DFT results

At the HSE level, PtPdIn [C2/m] shows a density of states N(E) averaged over approximately E$_{F}$ ± 0.4 eV of 0.258 states/eV per atom.
According to r2SCAN+SOC, substitutional Pd on the Rh site (Pd$_{\mathrm{Rh}}$) in MgRh$_{2}$Pt [P4/mmm] (1 out of 16) has a density of states N(E) averaged over approximately E$_{F}$ ± 0.4 eV of 0.774 states/eV per atom.
At the vdW-DF2 level, substitutional Si on the Ge site (Si$_{\mathrm{Ge}}$) (next to 5 Ge, 2 Mo and 3 Ti) in TiMo$_{2}$Ge$_{6}$ [C222] (1 out of 24) shows a density of states N(E) averaged over approximately E$_{F}$ ± 0.4 eV of 0.415 states/eV per atom.
According to DFT-LDA, substitutional As on the Se site (As$_{\mathrm{Se}}$) (site 3 of 4) in 4Ha-tantalum diselenide (1 out of 24) has a density of states N(E) averaged over approximately E$_{F}$ ± 0.4 eV of 0.676 states/eV per atom.